Simulation summary

compound & space group & system & functional & result \\
\hline
rhombohedral perovskite BiAlO$_3$ & - & - & PBE & hole effective mass (harmonic mean over directions) 1.965 m_e \\
NiAl$_2$ & - & thin film exposing the (001) face, ~12 Å thick ({001} of the parent tetragonal lattice) & PBE & electronic DOS in a window of about ±0.2 eV centered on the Fermi energy 0.490 states/eV per atom \\
GeSi$_2$ & P3m1 & (11$\bar{2}$0) surface, H-capped slab of thickness 5.8 Å & r2SCAN+rVV10 & calculated VBM–CBM gap 1.7 eV \\
CaPd$_2$As$_2$ & - & thin film exposing the (100) face, ca. 9 Å thick, in the ordered crystal's own setting & r²SCAN & work function φ 4.2 eV \\